DFT results

At the MACE-MPA-0+D3(BJ) (machine-learned potential) level, alpha-quartz SiO2 [P3221] shows an E − E(I41/amd) of -60.33 meV/atom.